DFT results

Calculations on a neutral N interstitial in MnIr8 in I4/mmm (27-atom cell, Mn-rich) with r²SCAN (remark: doubtful: it includes the strain energy of another functional's geometry) yield an E_form of 3.0 eV. Calculations on V(Si)^{×} (site 6 of 7) in triclinic SnGe2Si7 in P1, triclinic (30-atom cell, from the pure elements) with PBEsol (remark: doubtful) yield an E_form of 2.0 eV. Calculations on V(Ra)^{×} in cubic Ra2FeTaO6 in Fm-3m, cubic (40-atom cell, from the pure elements) with MS1 (remark: not the ground state; doubtful: it includes the strain energy of another functional's geometry) yield an E_form of 8.0 eV. With PBEsol, we obtain for a neutral Al-on-Cu antisite in PtAgCuAl3 in Pmm2 (24-atom cell, from the pure elements) an E_form of 0.3 eV. Calculations on V(Sb)^{×} (8-fold site) in tetragonal MgLaSb2 in P4/nmm, tetragonal (64-atom cell, from the pure elements) with MACE-MPA-0 (machine-learned potential) yield an E_form of 1.8 eV. Calculations on V(Ca)^{×} in orthorhombic BaCaZnS3 in Cmcm, orthorhombic (36-atom cell, from the pure elements) with r²SCAN yield an E_form of 7.8 eV. Calculations on V(Sr)^{×} in cubic Sr2MoAlO6 in Fm-3m, cubic (40-atom cell, from the pure elements) with r²SCAN yield an E_form of 4.7 eV. Calculations on V(Ge)^{×} (site 6 of 8) in monoclinic TaMo2RuGe8 in Pm, monoclinic (24-atom cell, from the pure elements) with PET-MAD-S 1.6 (machine-learned potential) yield an E_form of 0.8 eV. Calculations on Cu(Sn)^{×} (site 1 of 3) in tetragonal Ca2AgCu3Sn4 in P-4m2, tetragonal (30-atom cell, from the pure elements) with HSE06 (remark: doubtful: it includes the strain energy of another functional's geometry) yield an E_form of 0.5 eV. With BEEF-vdW, we obtain for V(W)^{×} in hexagonal WMo2CrN4 in P-6m2, hexagonal (32-atom cell, from the pure elements) (remark: doubtful: it includes the strain energy of another functional's geometry) an E_form of 0.5 eV. Calculations on Ni(Si)^{×} in tetragonal BeNi2Si in P4/mmm, tetragonal (32-atom cell, from the pure elements) with r²SCAN yield an E_form of 0.2 eV. Calculations on V(Ni)^{×} in tetragonal MoPtNi2 in I4/mmm, tetragonal (32-atom cell, from the pure elements) with MACE-MPA-0 (machine-learned potential) yield an E_form of 1.7 eV.